Computed values

We ran DFT (PBEsol) on ordered KCl₀.₅Br₀.₅ (R3̄m, rhombohedral) (ε_biax = +0.75% in the (0001) plane) and found that its strain normal to the (0001) plane is -0.828 %.
We ran DFT (PBEsol) on Sn₂KRbO₃ (R3̄m, rhombohedral) (ε_biax = -0.5% in the (0001) plane) and found that its strain normal to the (0001) plane is 0.095 %.
When Mo2Se3Te (P3m1) (-2% biaxial strain in the (0001) plane) is calculated with PBE+D3(BJ), the strain normal to the (0001) plane is 0.868 %.
We ran DFT (PBEsol) on AlInSc₃N₅ (R3m, rhombohedral) (ε_biax = +3% in the (0001) plane) and found that its strain normal to the (0001) plane is -1.359 %.
When Ta₆Ti (R3̄, rhombohedral) (ε_biax = +0.75% in the (0001) plane) is calculated with DFT (PBEsol), the strain normal to the (0001) plane is -0.840 %.
When ZnO (ε_biax = -3% in the (0001) plane) is calculated with DFT (PBEsol), the strain normal to the (0001) plane is 2.976 %.
When Sb₂Te₃ (R3̄m, rhombohedral) (ε_biax = +1% in the (0001) plane) is calculated with PBE+D3(BJ), the strain normal to the (0001) plane is -1.062 %.
When Si5Ge2Sn3 (R3m) (-4.5% biaxial strain in the (0001) plane) is calculated with DFT (PBEsol), the strain normal to the (0001) plane is 4.408 %.